DFT (r2SCAN) gives Ti5PS4 (P-6m2) (spin-orbit: if heavy) a r2SCAN resistivity of a square wire of width 8 nm at room temperature, including any spin-orbit correction of 58.9 uOhm cm.

DFT (r2SCAN) gives sodium magnesium arsenide (Na<sub>3</sub>MgAs) (P4/nmm, no. 129) a r2SCAN resistivity of a square wire of width 8 nm at room temperature, including any spin-orbit correction of 31.4 uOhm cm, a r2SCAN Drude scattering time τ of electrons at room temperature, including any SOC correction of 30.3 fs, a ρ<sub>ph</sub>(77 K) from Ziman's formula (r2SCAN, with any SOC correction) of 3.25 uOhm cm, a Drude plasma frequency calculated with r2SCAN of 3.15 eV, a r2SCAN phonon-limited temperature coefficient of resistivity α at room temperature with any correction for spin-orbit coupling of 0.347 % per K and a r2SCAN electrical resistivity anisotropy ratio (max/min, including any SOC correction) of 1408.83.

DFT (r2SCAN) predicts that In2 P1 S1 (P-6m2, no. 187) (spin-orbit: if heavy) has a r2SCAN resistivity of a square wire of width 8 nm at room temperature, including any spin-orbit correction of 58.0 uOhm cm.

DFT (r2SCAN) predicts that Mo5As4Se (P-6m2) (spin-orbit: if heavy) has a r2SCAN resistivity of a square wire of width 8 nm at room temperature, including any spin-orbit correction of 28.7 uOhm cm.

DFT (r2SCAN) predicts that WC-type chromium monocarbide has a r2SCAN resistivity of a square wire of width 8 nm at room temperature, including any spin-orbit correction of 15.6 uOhm cm, a r2SCAN Drude scattering time τ of electrons at room temperature, including any SOC correction of 25.1 fs, a ρ<sub>ph</sub>(77 K) from Ziman's formula (r2SCAN, with any SOC correction) of 0.29 uOhm cm, a plasma frequency (r2SCAN, with any SOC correction) of 3.87 eV, a r2SCAN phonon-limited temperature coefficient of resistivity α at room temperature with any correction for spin-orbit coupling of 0.588 % per K and a r2SCAN electrical resistivity anisotropy ratio (max/min, including any SOC correction) of 1.37.

DFT (r2SCAN) predicts that scandium magnesium nitride (Sc<sub>2</sub>Mg<sub>5</sub>N) (R-3m, no. 166) (spin-orbit: if heavy) has a r2SCAN resistivity of a square wire of width 8 nm at room temperature, including any spin-orbit correction of 24.1 uOhm cm.

DFT (r2SCAN) gives rubidium nickel gallium arsenide (RbNiGa<sub>4</sub>As<sub>2</sub>) (R-3m, no. 166) (spin-orbit: if heavy) a r2SCAN resistivity of a square wire of width 8 nm at room temperature, including any spin-orbit correction of 29.6 uOhm cm.

DFT (r2SCAN) predicts that scandium selenide (Sc<sub>3</sub>Se<sub>4</sub>) (Cmmm, no. 65) has a r2SCAN resistivity of a square wire of width 8 nm at room temperature, including any spin-orbit correction of 48.1 uOhm cm, a r2SCAN Drude scattering time τ of electrons at room temperature, including any SOC correction of 14.8 fs, a resistivity due to phonon scattering at 77 K, calculated with Ziman's formula of 3.59 uOhm cm, a plasma frequency (r2SCAN, with any SOC correction) of 3.40 eV, a r2SCAN phonon-limited temperature coefficient of resistivity α at room temperature with any correction for spin-orbit coupling of 0.373 % per K and a r2SCAN electrical resistivity anisotropy ratio (max/min, including any SOC correction) of 1.12.

DFT (r2SCAN) gives ScTi2Ru3 (P4/mmm) (spin-orbit: if heavy) a r2SCAN resistivity of a square wire of width 8 nm at room temperature, including any spin-orbit correction of 18.5 uOhm cm.

DFT (r2SCAN) gives ScRh<sub>2</sub>In intermetallic (Fm-3m, no. 225) (spin-orbit: if heavy) a r2SCAN resistivity of a square wire of width 8 nm at room temperature, including any spin-orbit correction of 59.8 uOhm cm.

DFT (r2SCAN) gives Na2Sr2N (P-3m1) (spin-orbit: if heavy) a r2SCAN resistivity of a square wire of width 8 nm at room temperature, including any spin-orbit correction of 17.5 uOhm cm.

DFT (r2SCAN) predicts that Nb<sub>5</sub>Mo<sub>3</sub> intermetallic (Im-3m, no. 229) (spin-orbit: if heavy) has a r2SCAN resistivity of a square wire of width 8 nm at room temperature, including any spin-orbit correction of 16.5 uOhm cm.

DFT (r2SCAN) predicts that LiMgSc6Zr4N12 (Fmm2) (spin-orbit: if heavy) has a r2SCAN resistivity of a square wire of width 8 nm at room temperature, including any spin-orbit correction of 57.2 uOhm cm.

DFT (r2SCAN) predicts that Ti2PN (P63/mmc) (spin-orbit: if heavy) has a r2SCAN resistivity of a square wire of width 8 nm at room temperature, including any spin-orbit correction of 53.2 uOhm cm.

DFT (r2SCAN) gives Sc3SiSe2 (P-3m1) (spin-orbit: if heavy) a r2SCAN resistivity of a square wire of width 8 nm at room temperature, including any spin-orbit correction of 54.3 uOhm cm.

DFT (r2SCAN) predicts that ScCoB2 (Pnma) (spin-orbit: if heavy) has a r2SCAN resistivity of a square wire of width 8 nm at room temperature, including any spin-orbit correction of 67.3 uOhm cm.

DFT (r2SCAN) gives Sc3ZrN4 (Pm-3m) (spin-orbit: if heavy) a r2SCAN resistivity of a square wire of width 8 nm at room temperature, including any spin-orbit correction of 25.7 uOhm cm.

DFT (r2SCAN) gives NiSc4N3 (Cmcm) a r2SCAN resistivity of a square wire of width 8 nm at room temperature, including any spin-orbit correction of 26.4 uOhm cm, a r2SCAN Drude scattering time τ of electrons at room temperature, including any SOC correction of 19.7 fs, a ρ<sub>ph</sub>(77 K) from Ziman's formula (r2SCAN, with any SOC correction) of 3.23 uOhm cm, a plasma frequency (r2SCAN, with any SOC correction) of 3.13 eV, a r2SCAN phonon-limited temperature coefficient of resistivity α at room temperature with any correction for spin-orbit coupling of 0.408 % per K and a resistivity anisotropy ρ<sub>max</sub>/ρ<sub>min</sub> of 22.40.

DFT (r2SCAN) gives Pd<sub>6</sub>Zn<sub>7</sub> intermetallic (Immm, no. 71) (spin-orbit: if heavy) a r2SCAN resistivity of a square wire of width 8 nm at room temperature, including any spin-orbit correction of 13.5 uOhm cm.

DFT (r2SCAN) gives barium niobium oxide (Ba<sub>2</sub>Nb<sub>5</sub>O<sub>9</sub>) (P4/mmm, no. 123) (spin-orbit: if heavy) a r2SCAN resistivity of a square wire of width 8 nm at room temperature, including any spin-orbit correction of 39.2 uOhm cm.

DFT (r2SCAN) predicts that CaNiAl4As2 (R-3m) (spin-orbit: if heavy) has a r2SCAN resistivity of a square wire of width 8 nm at room temperature, including any spin-orbit correction of 41.4 uOhm cm.

DFT (r2SCAN) gives C12 P3 Y4 (P-3m1, no. 164) (spin-orbit: if heavy) a r2SCAN resistivity of a square wire of width 8 nm at room temperature, including any spin-orbit correction of 34.3 uOhm cm.

DFT (r2SCAN) gives Sc3S4 (Pm-3m) (spin-orbit: if heavy) a r2SCAN resistivity of a square wire of width 8 nm at room temperature, including any spin-orbit correction of 36.7 uOhm cm.

DFT (r2SCAN) gives Na5Ca2N (R-3m) a r2SCAN resistivity of a square wire of width 8 nm at room temperature, including any spin-orbit correction of 14.1 uOhm cm, a r2SCAN Drude scattering time τ of electrons at room temperature, including any SOC correction of 45.5 fs, a ρ<sub>ph</sub>(77 K) from Ziman's formula (r2SCAN, with any SOC correction) of 0.92 uOhm cm, a plasma frequency (r2SCAN, with any SOC correction) of 4.57 eV, a r2SCAN phonon-limited temperature coefficient of resistivity α at room temperature with any correction for spin-orbit coupling of 0.359 % per K and a resistivity anisotropy ρ<sub>max</sub>/ρ<sub>min</sub> of 31.71.